Simulation summary

Q: What does PET-OMat-S (machine-learned potential) give for ordered Sc2Te0.75Se0.25 [Amm2]?
A: The volume per atom is 22.1 Å³ per atom.

Q: What does HSE06 give for a film with its surfaces parallel to the (10-10) planes of Ag5Al (about 9 Å thick ({11-20} on the underlying hexagonal axes), with Li for the outermost Ag)?
A: The E_vac − E_F is 2.93 eV.

Q: What does HSE06 give for Ca2CdSbBi(100) [Cmc21] (9.3 Å film)?
A: The calculated lowest direct band-gap energy E_dir is 0.707 eV.

Task: estimate the SevenNet-0 (machine-learned potential) result for a neutral Ag vacancy (next to 6 Ag and 6 Cu) in Ag5Cu4 [P31m] (27-atom cell, Ag-rich).
Answer: formation enthalpy 0.71 eV

Q: What does r²SCAN+rVV10 give for substitutional Fe on the Ti site in baddeleyite-type titanium(IV) oxide (1 in 16)?
A: The total spin moment per cell is 4 μ_B and the maximum spin magnetic moment on a single atom is 3.235 μ_B.

Q: What does PBEsol give for substitutional Cd on the Pd site in Pd3In [Pm-3m] (1 in 24)?
A: The N(E) within ~0.4 eV of E_F is 0.654 states/eV per atom.

Task: estimate the r²SCAN+rVV10+SOC result for neutral Hf on the Au site in HfPdAu2 [Pmmn] (32-atom cell, from the pure elements) (remark: doubtful: it includes the strain energy of another functional's geometry).
Answer: formation enthalpy 0.71 eV

Task: estimate the WC result for aluminium(II) oxide (AlO) [I4/mmm].
Answer: volume per atom 12.9 Å³ per atom

Q: What does PBEsol give for a neutral Pt monovacancy (site 2 of 5) in Mg3WPt12 [P4/mmm] (32-atom cell)?
A: The N(E) within ~0.4 eV of E_F is 0.680 states/eV per atom.

Q: What does PBEsol give for TlGaO2 [Ima2]?
A: The volume per atom is 15.5 Å³ per atom.

Q: What does LDA give for substitutional Sn on the Bi site in AgBiF4 [I41md] (1 in 4) (remark: doubtful)?
A: The total spin moment per cell is 0.333 μ_B and the maximum spin magnetic moment on a single atom is 0.227 μ_B.

Q: What does SevenNet-0 (machine-learned potential) give for Ag2NiGaF8(010) [Cmmm] (11.1 Å film)?
A: The surface energy is 0.10 J/m².

Q: What does r2SCAN give for the (11-20) surface of BaCa2Zn2Ga2 [R-3m] (9.1 Å film)?
A: The E_vac − E_F is 3.11 eV.

Task: estimate the r2SCAN result for substitutional Pt on the Ge site in perovskite zinc metagermanate [Pnma] (1 in 8).
Answer: substitution energy E_sub 3.74 eV

Q: What does r²SCAN+rVV10 give for a neutral Cu interstitial in CsFeMo2O8 [P-3] (36-atom cell) (remark: not the ground state)?
A: The total spin moment per cell is 14 μ_B and the maximum spin magnetic moment on a single atom is 3.928 μ_B.

Q: What does HSE06 give for Ru3Co3Ni2Al4(100) [P2/m] (18.2 Å film)?
A: The calculated band gap is 0.00 eV.